SiO2(101) (α-cristobalite, 4.9 single silanols/nm²), band of the antisymmetric deformation of CH3 bonded to N (4 modes per cell) at the reacting site after the step O-H* + SiMe2(NMe2)2 → O-SiMe2(NMe2)* + HNMe2, cell area 1.6 nm²
functional: rev-vdW-DF2
remark: such values missed their lab check in r2SCAN+rVV10; the product may have lower forms
harmonic freq. (intensity-weighted avg.): 1452 cm⁻¹

isolated slab with 6 metal-atom layers built from bulk ferroelectric Pca21 ZrO2 in the (001) orientation, polar axis along c, bare slab, optimized in-plane lattice constants, areas and face labels from the as-cut cell and its polarization
functional: HSE06 on r2SCAN+rVV10 geometries
remark: not checked against measurements; the film left that phase as it relaxed, and what it became depends on the search; the k-mesh can miss a band edge
IE (positive polar face): 9.03 eV
ionization energy of the negative polar surface: 9.02 eV
electron affinity E_vac − EC on the side with positive bound polarization charge: 3.29 eV
EA (negative polar face): 3.28 eV
calculated electronic band gap (counting any surface states): 5.7 eV

isolated slab of 4 cation layers cleaved from bulk brookite TiO2 parallel to (010), clean slab, indexed to a 9.2 × 5.4 × 5.1 Å bulk cell
functional: r2SCAN+rVV10
remark: not checked against measurements; the k-mesh can miss a band edge
electron affinity (EA) based on the bulk conduction band edge, averaged over the top and bottom surfaces: 4.65 eV

[Ag(C3H4N2)(OH)] in aqueous solution, linear, singlet, ligand bound by 1 ring N, protonated at ring N; ligand, in any protonation state: imidazole
functional: B3LYP-D4/C-PCM with no outer waters
harmonic frequency of the highest-energy normal mode: 3800 cm⁻¹

clean Ge(001) 2×1, neutral Ga atom on Ge's site, 1.28 nm² surface cell
functional: RPBE//r2SCAN+rVV10
remark: r2SCAN+rVV10 missed its lab check; may include the trapping of the dopant's carrier
ΔE(9→6), negative when favorable: -0.02 eV

amorphous Ga2O3, O atom (bonded to 3 Ga; 3.93 Å from the defect) at interstitial H (charge -1; as H on metal; nearest metals Ga at 1.7 Å, Ga at 1.8 Å, Ga at 2.6 Å, Ga at 3.2 Å and Ga at 3.4 Å)
functional: LAK on r2SCAN geometries
remark: such values missed their lab check; a learned potential made the glass; usually not the lowest form at this charge
¹⁷O quadrupolar coupling constant C_Q: 5.47 MHz

2D SnS (monolayer, SnS prototype), with +2% biaxial strain applied, after relaxing an initially polar structure
functional: DFT (LDA)
remark: not checked against measurements
Ev vs. top-surface vacuum level: -4.756 eV
CB edge position vs. top vacuum level: -3.506 eV

Hf2Si (space group I4/mcm), off-center Cl on Hf's site
functional: LAK + defect scattering theory
remark: not checked against measurements
average residual resistivity per at.% over crystal directions, dilute limit: 80.5 μΩ cm per at.%

NaCl-type Al0.75Sc0.25N with 8.33% Zn and 8.33% Si substitution on the cation sublattice, no applied stress, one SQS realization with cell contents Al28Sc12Si4Zn4N48
functional: HSE06 on r2SCAN+rVV10 geometries
remark: the same calculation in r2SCAN+rVV10 missed its lab check
energy relative to the wurtzite phase: 259.5 meV per formula unit

IrTe2 (space group C2), r2SCAN structure, axes b < a < c
functional: HSE06 + Boltzmann transport with a constant mean free path
remark: the same calculation in r2SCAN missed its lab check; without dispersion, so weakly bound layers or chains may lie too far apart; the mean Hall coefficient's sign depends on the scattering that is assumed; so anisotropic that a polycrystal's value can lie far from the mean
directional mean of the ordinary Hall coefficient for ωcτ ≪ 1 at 295 K (RH < 0 for electrons): 3.04 ×10⁻¹⁰ m³/C

Li2La2Ge3 (space group Cmcm), r²SCAN meta-GGA geometry, axes labelled b, c, a from longest to shortest
functional: PBEsol + Boltzmann transport with a constant mean free path
remark: the same calculation in r2SCAN missed its lab check; so anisotropic that a polycrystal's value can lie far from the mean
apparent carrier density 1/(e·abs(⟨RH⟩)) at 295 K: 1.09 ×10²² cm⁻³
μH(295 K) per nm of mean free path: 0.852 cm²/Vs

rutile TiO2 with 1 Ti replaced by Ga and 1 O by Cl in a supercell of 8 formula units, energetically most favorable arrangement found, stress-free monoclinic cell (Cm), referred to ideal rutile axes with a ≤ b
functional: PBEsol on r2SCAN+rVV10 geometries
remark: this method missed its lab check
ε∞,aa: 6.30
bb component of the electronic dielectric tensor: 6.30
high-frequency dielectric constant along c: 7.46

bare (001) surface of C54-TiSi2, surface Ti atom (bonded to 8 Si, and to C of the adsorbate; 0.1 Å below the adsorbate-free surface's top heavy atom) beside reacted GaMe3 (split into C2H6Ga (on Si and Ti) and CH3 (on Si and Ti)), surface coverage 0.64 nm⁻²
functional: r2SCAN+rVV10
remark: the thin slab distorts; the surface is metastable, as it has a lower form; other products may be lower
min. Ti-Si bond distance: 2.54 Å
largest bond length d(Ti–Si): 2.96 Å
Ti–C(ads) bond length: 2.70 Å

O_Si in CoSi(100) (Co/Si-terminated, site depth 0.6 Å), O displaced from the lattice site after relaxation
functional: rev-vdW-DF2
O z-coordinate relative to the top atoms of the clean slab (positive towards vacuum): 0.47 Å
deviation of the oxygen atom from the regular lattice position: 1.71 Å
distance between O and the closest Si atom: 1.64 Å
distance between O and the closest Co atom: 2.09 Å
O Bader charge: -1.33 e
greatest distance moved by a host atom: 0.29 Å

second transition state in the aqueous cleavage of the Si-O bond of Si(OH)2F-OSiH3 (a cluster model of SiO2) by HF2⁻ with NH4⁺, 3 further explicit waters, etchant at 1 mol/L, its parts already together, associative path; at this point: Si-O breaks and H transfer
functional: B3LYP-D4/C-PCM
Si–O distance to the leaving group: 2.172 Å
imaginary frequency magnitude: 145 cm⁻¹

amorphous Ga-Zn oxide (Ga:Zn = 1:1), Zn atom (bonded to 3 O; 3.61 Å from the defect) at interstitial H (charge +1; as a hydroxyl; nearest metals Ga at 2.3 Å, Zn at 2.3 Å, Ga at 2.4 Å, Ga at 2.6 Å and Zn at 2.8 Å)
functional: LAK on r2SCAN geometries
remark: such values missed their lab check; a learned potential made the glass
nuclear quadrupole coupling constant C_Q of ⁶⁷Zn: 43.5 MHz

polar orthorhombic (Pca21) Hf0.5Zr0.5O2 with Nd on 18.8% of the cation sites and compensating vacancies on 4.69% of the O sites, no applied stress, one SQS realization with cell contents Hf13Zr13Nd6O61
functional: r2SCAN+rVV10
remark: the polar phase is strongly distorted
V per cation: 35.02 Å^3
average polar distortion amplitude per anion, measured from the fluorite positions: 0.161 Å

silicon (100)-(2×1) surface with one NH2 group and one hydrogen atom per dimer and the groups lined up on one side of the row, band of the symmetric N-H stretch of weakly hydrogen-bonded NH2 bonded to Si (one mode per cell) at the reacting site after the step N-H* + SiMe3(NMe2) → N-SiMe3* + HNMe2, cell area 1.2 nm²
functional: DFT-PBEsol
remark: not checked against measurements; the product may have lower forms
out-of-plane IR intensity per cell: 7.3 km/mol

amorphous indium-gallium oxide (1:2 In:Ga), In atom (neighbours O at 2.12, 2.12, 2.13, 2.17, 2.39 and 2.47 Å; nearest metal Ga at 3.19 Å; 4.44 Å from the defect) at an O vacancy (charge +1; the missing O was bonded to 3 Ga; nearest metals Ga at 1.6 Å, Ga at 1.9 Å, Ga at 2.2 Å, In at 3.2 Å and Ga at 3.7 Å)
functional: HSE06 on r2SCAN geometries
remark: a learned potential made the glass; this form is never the stable one in HSE06
s-orbital spin population in the atom's PAW sphere: 0.005 electrons
p contribution to the atom's net spin in its projector augmented-wave (PAW) sphere: 0.003 electrons
nd↑ − nd↓ in the atom's PAW sphere: 0.001 electrons

scandium trialuminide (space group Pm-3m), gold diffusion via vacancies, substitutional on the Al site, paired with V_Al
functional: RPBE on r2SCAN geometries
remark: not checked against measurements
Eb(solute–vacancy), with Eb > 0 for attraction: -0.06 eV

OH-covered am-InGaZnO4 in a rearranged geometry, with 3.4 × 10¹⁴ OH/cm² replaced by Cl, 1.16 nm² surface cell
functional: r2SCAN+rVV10
remark: a rebuilt layer, which a real surface needn't reach; one patch of a glass that a learned potential made
mean Bader charge before modification of surface Zn bonded to 1 Cl of the added atoms: 1.33 e
mean atoms-in-molecules (AIM) Bader charge after the modification for surface Zn having 1 added Cl in its coordination shell: 1.27 e
average initial length of the Zn–O back bonds left unbroken by the modification, for surface Zn atoms that bond to 1 added Cl: 1.977 Å
mean Zn–O back-bond length after modification, intact back bonds of surface Zn bonded to 1 added Cl: 1.947 Å

gas-phase bond fission of NbOBr2 yielding NbOBr + Br
functional: B2GP-PLYP-D3(BJ)//ωB97X-D3(BJ)
remark: not checked against measurements
energy required to break the bond at T = 0 K: 4.28 eV

polar orthorhombic (Pca21) Hf0.5Zr0.5O2 with Sc on 6.25% of the cation sites and compensating vacancies on 1.56% of the O sites, epitaxial constraint: polar phase (111), biaxial strain -1%, orientation of lowest energy for this phase, 1 SQS, Hf15Zr15Sc2O63
functional: DFT-r2SCAN
remark: not checked against measurements
shortest lattice parameter of the pseudocubic cell: 5.040 Å
intermediate pseudocubic lattice constant: 5.072 Å
longest pseudocubic lattice constant: 5.230 Å

gas-phase reaction Ti(NMe2)4(NH3) → Ti(NMe2)4 + NH3
functional: r2SCAN-D4//PBE0-D3(BJ)
remark: not checked against measurements; a ligand is only loosely held
DH_298 (bond dissociation enthalpy): 13.7 kJ/mol

gaseous MoCl2(CO)3, name: tricarbonyldichloromolybdenum
functional: ωB97M-V//ωB97X-D3(BJ)
proportion of Mo 4d character in the extra electron's orbital in the optimised anion structure: 54 %
proportion of Cl 3p character in the extra electron's orbital in the optimised anion structure: 19 %
proportion of O 2p character in the extra electron's orbital in the optimised anion structure: 12 %
proportion of C 2p character in the extra electron's orbital in the optimised anion structure: 10 %
root-mean-square radius of the excess electron's orbital at the optimized anion geometry: 1.9 Å

amorphous phase of In-Ga-Zn-O with 1:1:2 cation stoichiometry, O atom (neighbours Zn at 1.94 Å (which has 4 O), Zn at 1.97 Å (4 O), Zn at 1.99 Å (4 O), In at 2.25 Å (6 O)), quenched sample no. 3, free of defects, convolved with a 1 eV broadening function, energies calibrated on the observed peak of ZnO
functional: LAK with a full core hole on r2SCAN geometries
remark: such values missed their lab check; a learned potential made the glass
oxygen K-edge XAS onset (0.25 Mb cross-section threshold): 532.05 eV
center of mass of the O K-edge XAS spectrum between 528 and 548 eV: 538.61 eV
oxygen K-edge absorption peak energy (1st of 3 peaks): 534.9 eV
O K-edge XAS peak position (peak 2 of 3): 537.1 eV
hν at O K-edge XAS peak 3 of 3: 545.7 eV

Mg solute at the Σ5(310)[001] STGB in fcc Cu, solute on the Cu site 1.6 Å away from the interface plane, boundary area of 0.81 nm² per solute atom
functional: DFT-r2SCAN
remark: this method missed its lab check
segregation energy ΔE_seg from a bulk Cu substitutional site (negative if bound): -0.29 eV

a-Ta2O5 with an OH site density of 4.7 sites/nm², bis(ethylbenzene)molybdenum adsorbed, at a gas pressure of 10 Pa, in a 1.27 nm² simulation cell
functional: transition-state theory on HSE06-D3(BJ)//r2SCAN+rVV10
remark: not checked against measurements; crowded by its periodic images; one patch of a glass that a learned potential made; the slab has a lower form
common logarithm of the fraction of sites occupied by the intact molecule at equilibrium at 250 °C, disregarding reactions: -0.2

wurtzite GaN co-doped with Ca (8.33% of cation sites) and Sn (8.33% of cation sites), zero stress, single Ga40Ca4Sn4N48 SQS, monodomain state
functional: DFT (LDA)
remark: the same calculation in r2SCAN+rVV10 missed its lab check
piezoelectric strain coefficient d33: 4.8 pm/V
piezoelectric strain coefficient d31: -2.3 pm/V
piezoelectric strain coefficient d15: -4.7 pm/V
d33,f piezo coefficient of a clamped thin film (c-axis direction): 3.26 pm/V

gaseous TeI2, name: tellurium diiodide
functional: ωB97X-D3(BJ)
harmonic wavenumber of normal mode 1 of 3 in order of increasing frequency: 66 cm⁻¹
harmonic wavenumber of normal mode 2 of 3 in order of increasing frequency: 232 cm⁻¹
harmonic wavenumber of normal mode 3 of 3 in order of increasing frequency: 235 cm⁻¹

OH⁻-induced Si–Si cleavage of SiH2(OH)-SiH3 in water (cluster model for Si), 3 additional explicit H₂O, etchant at 1 mol L⁻¹, associative reaction path
functional: PBE0-D3(BJ)/SMD//B3LYP-D4
remark: this method missed its lab check
relative Gibbs energy of the pre-reactive complex (25 °C, separated reactants as zero): -10.8 kJ/mol
ΔG_TS1 relative to the sum of the isolated reactants (Si–O bond making, T = 25 °C): 42.2 kJ/mol
Gibbs free energy of the first intermediate (adduct) relative to the separated reactants at 25 °C: 17.2 kJ/mol
free energy of the second transition state (Si–Si bond breaking) with respect to the isolated reactants at 25 °C: 25.0 kJ/mol
Gibbs free energy of the second intermediate (bond cleaved, new group on the central atom) relative to the separated reactants at 25 °C: -7.9 kJ/mol
ΔG(separated reactants → H-transfer TS3) at 25 °C: -9.2 kJ/mol

gas-phase dissociative electron attachment e⁻ + nOctSH → CH3CH2CH2CH2CH2CH2CH2CHSH + H⁻, parent molecule: 1-octanethiol
functional: CCSD(T)//ωB97X-D3(BJ)
remark: not checked against measurements
0 K thermochemical threshold energy: 3.25 eV